When Mg2Ni9Ge8 (P-31m, #162) is calculated with r2SCAN, the volume per atom is 13.3 Å3/atom.
We ran r2SCAN on TiVMnFe5 (P4/mmm, #123) and found that its net magnetization is 1.35 μ_B/atom.
We ran r²SCAN+rVV10 on Pt5Hf4SnS20 (C2/m, #12) and found that its calculated direct band gap is 1.47 eV.
When Ta4Ge3As5 (P-42m) is calculated with PBEsol, the E_f is -0.39 eV atom⁻¹.